PBEsol predicts that orthorhombic BaPbTi2O6 (Amm2, No. 38) ((001)-plane biaxial strain: +1.5%) (remark: doubtful) has a directionally averaged hole effective mass (harmonic mean) of 1.408 m0.

revTPSS predicts that orthorhombic CdHgSeTe (Pmm2, No. 25) ([001]–[010] shear strain: +5.4%) has an E_strain of 5.108 meV per atom and a shear stress of 0.948 GPa.

PBEsol predicts that sphalerite-type CdSe ((111)-plane biaxial strain: -1.5%) has a length of lattice vector a of 6.058 Å, a volumetric mass density of 5.722 g/cc, a ⟨dNN⟩ of 2.621 Å, a distance from cadmium to the closest atom in its first coordination shell of 2.621 Å, a longest center-to-vertex distance in the Cd coordination polyhedron of 2.629 Å and an out-of-plane strain normal to (111) of 1.373 %. As measured, unstrained CdSe (sphalerite, F-43m) has a = 6.05 Å (298 K). As measured, unstrained CdSe (zincblende, F-43m) has a density of 5.655 g/cm³ (300 K).

PBE predicts that tetragonal MgCd2ZnSe4 (I-4, No. 82) ((001)-plane biaxial strain: +2.4%) has a directionally averaged hole effective mass (harmonic mean) of 0.256 m0, an E_strain of 4.195 meV per atom and a direction-averaged in-plane stress σip (positive for tension) of 1.077 GPa.

LDA (VWN) predicts that tetragonal FeCo2PtNi4 (P-4m2, No. 115) has a net spin moment of 1.09 μB/atom.

PBE gives cubic CeNi4Cd (F-43m, No. 216) (uniaxial strain ∥ [001]: +1.5%) a lowest Γ-point phonon frequency excluding acoustic modes (imaginary reported as negative) of 103.1 cm^-1.

r2SCAN gives Mn3PtCo2Sb3 (P3m1) a net spin moment of 1.16 μB/atom.

PBE gives RhNi5Cu2Al8 (Cmmm) an atomic volume of 12.6 Å^3/atom.

GW (G0W0@PBEsol) gives orthorhombic Ga3PAsSb (Imm2, No. 44) a computed band gap of 1.13 eV.

PBEsol gives hexagonal Gd2O3 (P-3m1) a lowest Γ-point phonon frequency excluding acoustic modes (imaginary reported as negative) of 103.0 cm^-1.

rigid-ion Morse (force field) predicts that orthorhombic Si2GeO6 (C222, No. 21) ((001)-plane biaxial strain: +1%) has an atomic volume of 15.0 Å^3/atom.

PBEsol gives SiC (P-6m2) a density of states within about 0.2 eV of the Fermi energy of 0.281 states/eV per atom and an average band velocity magnitude at EF of 10.87 10⁵ m/s.